First-principles data

## NbTaCa4N6 (space group C2)
r²SCAN+D3(BJ)-ATM+SOC results
hole effective mass mh* harmonically averaged over directions: 0.580 m₀

## Zr2InN (space group P63/mmc), +1% biaxial strain in the (11-20) plane
DFT (PBEsol) results
remark: without LO-TO splitting
top zone-centre optical mode: 529 1/cm